{"compound": "Ba₂CaTi₃O₉", "space_group": "Cmmm, no. 65", "system": "+2.4% shear strain between [001] and [100]", "method": "DFT-PBEsol", "remark": "doubtful", "hole mass (harmonic mean over directions) [m_e]": 1.184}
{"compound": "Fe₃NiSb₄", "space_group": "P2/m, no. 10", "method": "DFT-PBEsol", "remark": "doubtful", "volume [Å³/atom]": 16.7}
{"compound": "Nb₆CP₅", "space_group": "P2/m, no. 10", "system": "at 9 GPa", "method": "DFT-PBEsol", "lattice constant a [Å]": 6.025, "lattice constant b [Å]": 3.358, "lattice constant c [Å]": 8.597, "density [g/cm³]": 6.916, "mean distance to the nearest neighbour [Å]": 2.340, "shortest distance from C to its first shell of neighbours [Å]": 2.137}
{"compound": "Ge3Si3N8", "space_group": "Imm2", "system": "+1.5% biaxial strain in the (100) plane", "method": "DFT-PBE", "theoretical band gap [eV]": 2.07}